- LaTbC4 [C2/m]: PBEsol, quasi-harmonic to first order PBEsol mean coefficient of linear thermal expansion (CLTE) between 300 and 1000 K 10.6 ppm/K, PBEsol coefficient of linear thermal expansion (CLTE) at 300 K, averaged over the three axes 9.5 ppm/K, average Grüneisen parameter at 300 K (PBEsol) 1.40
- Nd3B2N4 [Immm]: PBEsol, quasi-harmonic to first order PBEsol mean coefficient of linear thermal expansion (CLTE) between 300 and 1000 K 9.0 ppm/K, PBEsol coefficient of linear thermal expansion (CLTE) at 300 K, averaged over the three axes 7.8 ppm/K, average Grüneisen parameter at 300 K (PBEsol) 1.58, αV BT (300 K, PBEsol) 3.56 MPa/K
- Zr5Pb3Ge [P63/mcm, no. 193]: PBEsol, quasi-harmonic to first order PBEsol mean coefficient of linear thermal expansion (CLTE) between 300 and 1000 K 10.2 ppm/K, PBEsol coefficient of linear thermal expansion (CLTE) at 300 K, averaged over the three axes 9.8 ppm/K, average Grüneisen parameter at 300 K (PBEsol) 1.73, αV BT (300 K, PBEsol) 3.24 MPa/K